Compound & Symmetry & Theory & Result & measured \\
\hline
SrGa2 & P6/mmm & RPBE & density of states within about 0.2 eV of the Fermi level 0.458 states/eV per atom; mean Fermi velocity 5.254 10⁵ m/s & - \\
wurtzite CdSe & - & hybrid DFT (HSE06) & computed band gap 1.31 eV & band gap = 1.8 eV (0 K) \\
rock-salt HfC & - & DFT (LDA) & density of states within about 0.2 eV of the Fermi level 0.143 states/eV per atom & - \\
WSi$_2$Ru & Fm-3m, #225 & DFT-PBEsol & formation energy -0.23 eV per atom & - \\